Simulation summary

Crystal  Space group  Method  Result
RbPb2PuBr8  P2/m  r2SCAN+U  energy above hull 46 meV/atom; density 4.93 g/cm³
NiRh2O6  P-31m  r²SCAN  mean spins with what they induce (Ni) 1.52 μB; mean spins with what they induce (Rh) 1.76 μB
Li2CoAgH6  P-3m1  r²SCAN  mean Bader basin volume (Li) 3.8 Å³; mean Bader basin volume (Co) 11.0 Å³; mean Bader basin volume (Ag) 27.4 Å³; mean Bader basin volume (H) 7.9 Å³
CsTlCuCl6  C2  r2SCAN+rVV10  magnetisation 0.041 T